Calculated properties

crystal & symmetry & method & remark & energy of mixing ΔE_mix (reference states: CoGaGe and NiGaGe, both in space group P4/nmm) [meV per atom] & Poisson's ratio from the Hill-averaged bulk and shear moduli & v_L (polycrystal) [km/s] & polycrystalline transverse sound velocity [km/s] & θ_D from elastic constants [K] \\
\hline
Co3NiGa4Ge4 & I-42m, no. 121 & DFT-PBEsol & not the ground state & 5.069 & 0.278 & 5.312 & 2.946 & 405.1 \\